DFT results

DFT-r2SCAN predicts that the palladium zinc phosphide Pd8ZnP2 [C2/m] has a states at the Fermi level of 0.32 per eV per atom.
DFT-r2SCAN gives Zr5TiIr6 intermetallic [C2/m] a states at the Fermi level of 0.34 per eV per atom.
DFT-r2SCAN gives BaSr3Ag4 intermetallic [Im-3m] a states at the Fermi level of 0.78 per eV per atom.
DFT-r2SCAN predicts that YMgGa3 [Cmcm] has a states at the Fermi level of 0.37 per eV per atom.